First-principles data

With SevenNet-0 (machine-learned potential), we obtain for a Sn substitutional on Sb in monoclinic CdSbP (space group C2) (1/8 substitution) a substitution energy E_sub of 0.18 eV.
With HSE06 hybrid DFT, we obtain for Ta substituting for Nb in NbRh (space group P4/mmm) (1 in 16) a substitution energy E_sub of -0.27 eV.
Calculations on an Al substitutional on Co in tetragonal Co2ZrSi2 (space group I4/mmm) (1/10 substitution) with HSE06 hybrid DFT (remark: doubtful: it includes the strain energy of another functional's geometry) yield a substitution energy E_sub of 1.06 eV.
With DFT (PBEsol), we obtain for a Mn substitutional on Co in tetragonal CoGaGe (space group P4/nmm) (1/8 substitution) a substitution energy E_sub of 0.33 eV.